Computed values

DFT-LDA run on Mn4NiC2As (space group P-6m2) finished: mean density of states in a window of roughly ±0.2 eV centred on EF = 0.836 states/eV per atom, spin polarization P close to the Fermi level = 1.35 %, largest local magnetic moment (spin contribution) = 1.866 Bohr magnetons
PET-OMAD-S (machine-learned potential) run on Ti3Si4Ge2 (space group C2) finished: G_VRH = 88.43 GPa, Young's modulus E in the Hill approximation = 216.7 GPa, VRH Poisson's ratio = 0.225, vL (polycrystal) = 6.950 km/s, vt (polycrystal) = 4.139 km/s, Debye temperature from elastic constants = 561.5 K